Simulation summary

With DFT-r2SCAN, we obtain for Co on the Ni site (Co_Ni) in Y-Pt-Ni compound YPt3Ni2 (P6/mmm) (on 1 of 12 sublattice sites) a density of states N(E) averaged over approximately E_F ± 0.4 eV of 0.791 states/eV per atom, a DOS spin polarization near E_F of -0.26 %, a total spin magnetic moment of the cell of 0.331 μ_B and a largest local magnetic moment (spin contribution) of 1.848 μ_B.
Calculations on the (010) surface plane of Ba-In-Ga compound BaIn2Ga (Amm2) (5.0 Å thick film) with HSEsol yield a vacuum work function of 3.37 eV.
With PET-OMat-S (machine-learned potential), we obtain for Cd on the In site (Cd_In) in ScInS2 (scandium indium sulfide) (R-3m) (on 1 of 7 sublattice sites) (remark: doubtful: the cell's symmetry or starting geometry may have kept it from a lower structure) a substitution energy E_sub of 0.64 eV.
With MACE-MPA-0 (machine-learned potential), we obtain for Ga on the In site (Ga_In) in CaInB2O6 (R-3) (on 1 of 4 sublattice sites) a substitution energy E_sub of -0.32 eV.